First-principles data

YScFe₁₀ (Pmmm) was studied in r²SCAN, where its plasma frequency equals 3.98 eV, its rms Fermi velocity ⟨v_F²⟩^(1/2) equals 3.46 ×10⁵ m/s, its ρλ equals 14.6 ×10⁻¹⁶ Ω m², its ω_p,min equals 3.87 eV, its maximum plasma frequency equals 4.13 eV and its product of resistivity and electron mean free path along the most favourable axis equals 13.2 ×10⁻¹⁶ Ω m².
Within r2SCAN+rVV10, NaSCN·2H₂O (C2/c) is found to have a C11 of 58.5 GPa, a C12 of 16.5 GPa, a C13 of 8.7 GPa, a C22 of 36.8 GPa, a C23 of 11.5 GPa and a C33 of 25.7 GPa.
Within r2SCAN+U, NiV2(NH3)2O6 (Pnma) is found to have a saturation magnetic polarisation J_s of 0.13 T.
BaAuAlGe₂ (I4mm) was studied in r²SCAN, where its mean atoms-in-molecules (AIM) charge on Ba equals 1.27 e, its mean atoms-in-molecules (AIM) charge on Au equals -1.25 e, its mean atoms-in-molecules (AIM) charge on Al equals 1.32 e and its mean atoms-in-molecules (AIM) charge on Ge equals -0.67 e.
Within r²SCAN, Ca₃CrN₄ (Pmn2₁) (remark: elastically unstable) is found to have a C11 of 137 GPa, a C12 of 104 GPa, a C13 of 67.9 GPa, a C22 of 148 GPa, a C23 of 65.8 GPa and a C33 of 111 GPa.
Within r2SCAN+SOC, CrFe₅ (Cmmm) is found to have a spin magnetisation of 1.71 T.
ZrRhBi (F4̄3m) was studied in r²SCAN, where its C11 equals 213 GPa, its C12 equals 94.7 GPa and its C44 equals 55.5 GPa.
IrZn₅ (Cmmm) was studied in r²SCAN, where its Fermi-level DOS including spin-orbit effects equals 0.28 per eV per atom and its cohesive energy with SOC equals 2.45 eV/atom.